Calculated properties

r²SCAN+rVV10 gives a 4-atom Ag cluster on bare Ge(100), with buckled dimers (p(2×2)) (lowest flat-lying form) a shortest Ag-Ag bond length in the cluster of 2.74 Å, a d$_{min}$(Ge_surf) of 2.67 Å, a Q$_{Bader}$ of the cluster of 0.32 e, a m$_{s}$ of the cluster (Hirshfeld, net) of 0.0 μB and an adhesion energy relative to the free cluster frozen in its supported geometry (positive = bound) of 6.12 eV. r²SCAN+rVV10 predicts that a 4-atom Ag cluster on Cu(100) (lowest heaped or upright form) has a shortest Ag-Ag bond length in the cluster of 2.71 Å, a d$_{min}$(Cu_surf) of 2.54 Å, a Q$_{Bader}$ of the cluster of -0.15 e, a m$_{s}$ of the cluster (Hirshfeld, net) of 0.0 μB and an adhesion energy relative to the free cluster frozen in its supported geometry (positive = bound) of 6.85 eV. RPBE predicts that Ag3 cluster on Co(0001) (lowest heaped or upright form) has a shortest Ag-Ag bond length in the cluster of 2.76 Å, a d$_{min}$(Co_surf) of 2.70 Å, a Q$_{Bader}$ of the cluster of -0.06 e, a m$_{s}$ of the cluster (Hirshfeld, net) of 0.1 μB and an adhesion energy relative to the free cluster frozen in its supported geometry (positive = bound) of 3.14 eV. r²SCAN+rVV10 gives Ag_4 on TiN(111) with the next N plane completely substituted by NH groups (lowest flat-lying form) (remark: an idealized termination) a shortest Ag-Ag bond length in the cluster of 2.65 Å, a d$_{min}$(H_surf) of 2.50 Å, a Q$_{Bader}$ of the cluster of -0.15 e, a m$_{s}$ of the cluster (Hirshfeld, net) of 0.2 μB and an adhesion energy relative to the free cluster frozen in its supported geometry (positive = bound) of 1.35 eV. r²SCAN+rVV10 predicts that Ag6 cluster on Ta(110) (lowest flat-lying form) has a shortest Ag-Ag bond length in the cluster of 2.91 Å, a d$_{min}$(Ta_surf) of 2.72 Å, a Q$_{Bader}$ of the cluster of -2.24 e, a m$_{s}$ of the cluster (Hirshfeld, net) of 0.0 μB and an adhesion energy relative to the free cluster frozen in its supported geometry (positive = bound) of 12.98 eV. r²SCAN+rVV10 gives Ag_6/ZnO(10$\bar{1}$0) (wurtzite, bare surface) (lowest flat-lying form) a shortest Ag-Ag bond length in the cluster of 2.70 Å, a d$_{min}$(O_surf) of 2.32 Å, a Q$_{Bader}$ of the cluster of 0.53 e, a m$_{s}$ of the cluster (Hirshfeld, net) of 0.0 μB and an adhesion energy relative to the free cluster frozen in its supported geometry (positive = bound) of 4.58 eV. r²SCAN+rVV10 gives a 2-atom Ag cluster on graphene (lowest flat-lying form) a shortest Ag-Ag bond length in the cluster of 2.54 Å, a d$_{min}$(C_surf) of 3.21 Å, a Q$_{Bader}$ of the cluster of 0.04 e, a m$_{s}$ of the cluster (Hirshfeld, net) of 0.0 μB and an adhesion energy relative to the free cluster frozen in its supported geometry (positive = bound) of 0.42 eV. r²SCAN+rVV10 gives the clean InP(110) surface with an adsorbed Ag_3 cluster (lowest flat-lying form) a shortest Ag-Ag bond length in the cluster of 2.74 Å, a d$_{min}$(P_surf) of 2.48 Å, a Q$_{Bader}$ of the cluster of 0.14 e, a m$_{s}$ of the cluster (Hirshfeld, net) of 0.3 μB and an adhesion energy relative to the free cluster frozen in its supported geometry (positive = bound) of 4.53 eV. r²SCAN+rVV10 gives the clean TiC(100) surface with an adsorbed Ag_5 cluster (lowest flat-lying form) a shortest Ag-Ag bond length in the cluster of 2.72 Å, a d$_{min}$(C_surf) of 2.31 Å, a Q$_{Bader}$ of the cluster of 0.05 e, a m$_{s}$ of the cluster (Hirshfeld, net) of 0.0 μB and an adhesion energy relative to the free cluster frozen in its supported geometry (positive = bound) of 5.57 eV. r²SCAN+rVV10 gives Ag6 cluster on Ru(0001) (lowest heaped or upright form) a shortest Ag-Ag bond length in the cluster of 2.66 Å, a d$_{min}$(Ru_surf) of 2.68 Å, a Q$_{Bader}$ of the cluster of -0.08 e, a m$_{s}$ of the cluster (Hirshfeld, net) of 0.0 μB and an adhesion energy relative to the free cluster frozen in its supported geometry (positive = bound) of 9.55 eV. r²SCAN+rVV10 gives a 4-atom Ag nanocluster on the Si(100)-(2×1) surface whose dimer atoms are each terminated by one H (lowest heaped or upright form) a shortest Ag-Ag bond length in the cluster of 2.63 Å, a d$_{min}$(H_surf) of 2.35 Å, a Q$_{Bader}$ of the cluster of 0.00 e, a m$_{s}$ of the cluster (Hirshfeld, net) of 0.0 μB and an adhesion energy relative to the free cluster frozen in its supported geometry (positive = bound) of 2.12 eV. r²SCAN+rVV10 predicts that Ag6 cluster adsorbed on the bare WC(0001) surface with W termination (lowest heaped or upright form) has a shortest Ag-Ag bond length in the cluster of 2.65 Å, a d$_{min}$(W_surf) of 2.75 Å, a Q$_{Bader}$ of the cluster of -1.16 e, a m$_{s}$ of the cluster (Hirshfeld, net) of 0.0 μB and an adhesion energy relative to the free cluster frozen in its supported geometry (positive = bound) of 10.17 eV. r²SCAN+rVV10 gives the clean α-Al$_{2}$O$_{3}$(0001) surface with an adsorbed Ag_4 cluster (lowest flat-lying form) (remark: the flat form isn't level) a shortest Ag-Ag bond length in the cluster of 2.73 Å, a d$_{min}$(O_surf) of 2.46 Å, a Q$_{Bader}$ of the cluster of 0.01 e, a m$_{s}$ of the cluster (Hirshfeld, net) of 0.0 μB and an adhesion energy relative to the free cluster frozen in its supported geometry (positive = bound) of 3.61 eV. r²SCAN+rVV10 gives monolayer MoS$_{2}$ with an adsorbed Ag_2 cluster (lowest heaped or upright form) a shortest Ag-Ag bond length in the cluster of 2.54 Å, a d$_{min}$(S_surf) of 2.51 Å, a Q$_{Bader}$ of the cluster of 0.13 e, a m$_{s}$ of the cluster (Hirshfeld, net) of 0.0 μB and an adhesion energy relative to the free cluster frozen in its supported geometry (positive = bound) of 0.84 eV. r²SCAN+rVV10 predicts that the clean AlN(10$\bar{1}$0) surface with an adsorbed Ag_4 cluster (lowest flat-lying form) has a shortest Ag-Ag bond length in the cluster of 2.63 Å, a d$_{min}$(N_surf) of 2.32 Å, a Q$_{Bader}$ of the cluster of -0.42 e, a m$_{s}$ of the cluster (Hirshfeld, net) of 0.0 μB and an adhesion energy relative to the free cluster frozen in its supported geometry (positive = bound) of 4.90 eV. r²SCAN+rVV10 predicts that 2-atom Ag cluster on α-SiO$_{2}$(101) (cristobalite) with a surface F density of 4.9 nm⁻² (lowest flat-lying form) has a shortest Ag-Ag bond length in the cluster of 2.53 Å, a d$_{min}$(F_surf) of 2.70 Å, a Q$_{Bader}$ of the cluster of 0.09 e, a m$_{s}$ of the cluster (Hirshfeld, net) of 0.0 μB and an adhesion energy relative to the free cluster frozen in its supported geometry (positive = bound) of 0.48 eV. r²SCAN+rVV10 gives a 4-atom Ag cluster on bare TaC(100) (lowest flat-lying form) a shortest Ag-Ag bond length in the cluster of 2.76 Å, a d$_{min}$(C_surf) of 2.37 Å, a Q$_{Bader}$ of the cluster of -0.39 e, a m$_{s}$ of the cluster (Hirshfeld, net) of 0.0 μB and an adhesion energy relative to the free cluster frozen in its supported geometry (positive = bound) of 4.86 eV. r²SCAN+rVV10 predicts that a 3-atom Ag cluster on bare GaAs(110) (lowest heaped or upright form) has a shortest Ag-Ag bond length in the cluster of 2.61 Å, a d$_{min}$(As_surf) of 2.58 Å, a Q$_{Bader}$ of the cluster of 0.14 e, a m$_{s}$ of the cluster (Hirshfeld, net) of 0.4 μB and an adhesion energy relative to the free cluster frozen in its supported geometry (positive = bound) of 2.88 eV. r²SCAN+rVV10 predicts that the clean GaN(10$\bar{1}$0) surface with an adsorbed Ag_5 cluster (lowest heaped or upright form) has a shortest Ag-Ag bond length in the cluster of 2.64 Å, a d$_{min}$(N_surf) of 2.15 Å, a Q$_{Bader}$ of the cluster of 0.34 e, a m$_{s}$ of the cluster (Hirshfeld, net) of 0.3 μB and an adhesion energy relative to the free cluster frozen in its supported geometry (positive = bound) of 5.89 eV. r²SCAN+rVV10 gives Ag_5 cluster on the clean m-HfO$_{2}$($\bar{1}$11) surface (lowest flat-lying form) a shortest Ag-Ag bond length in the cluster of 2.61 Å, a d$_{min}$(O_surf) of 2.28 Å, a Q$_{Bader}$ of the cluster of 0.15 e, a m$_{s}$ of the cluster (Hirshfeld, net) of 0.7 μB and an adhesion energy relative to the free cluster frozen in its supported geometry (positive = bound) of 3.22 eV. PBEsol predicts that a 5-atom Ag cluster on θ-TaN(0001), with a full layer of NH in the places of the next N (lowest flat-lying form) (remark: an idealized termination) has a shortest Ag-Ag bond length in the cluster of 2.63 Å, a d$_{min}$(H_surf) of 2.58 Å, a Q$_{Bader}$ of the cluster of -0.21 e, a m$_{s}$ of the cluster (Hirshfeld, net) of 0.0 μB and an adhesion energy relative to the free cluster frozen in its supported geometry (positive = bound) of 0.87 eV. r²SCAN+rVV10 gives Ag5 cluster on Pt(111) (lowest heaped or upright form) (remark: the program warned about an electronic state) a shortest Ag-Ag bond length in the cluster of 2.75 Å, a d$_{min}$(Pt_surf) of 2.73 Å, a Q$_{Bader}$ of the cluster of 0.84 e, a m$_{s}$ of the cluster (Hirshfeld, net) of 0.0 μB and an adhesion energy relative to the free cluster frozen in its supported geometry (positive = bound) of 9.08 eV. PBEsol predicts that Ag5 cluster on Ti(0001) (lowest heaped or upright form) (remark: the program warned about an electronic state; the slab's magnetism may be an artefact) has a shortest Ag-Ag bond length in the cluster of 2.77 Å, a d$_{min}$(Ti_surf) of 2.67 Å, a m$_{s}$ of the cluster (Hirshfeld, net) of 0.0 μB and an adhesion energy relative to the free cluster frozen in its supported geometry (positive = bound) of 9.35 eV. r²SCAN+rVV10 gives Ag3 cluster on W(110) (lowest flat-lying form) a shortest Ag-Ag bond length in the cluster of 2.90 Å, a d$_{min}$(W_surf) of 2.70 Å, a Q$_{Bader}$ of the cluster of -0.57 e, a m$_{s}$ of the cluster (Hirshfeld, net) of 0.0 μB and an adhesion energy relative to the free cluster frozen in its supported geometry (positive = bound) of 7.21 eV.